Simulation summary

Within r2SCAN meta-GGA, platinum (Pt) is found to have an Im ε_inter at ħω = 3 eV of 10 and an Im ε_inter at ħω = 5 eV of 4.3.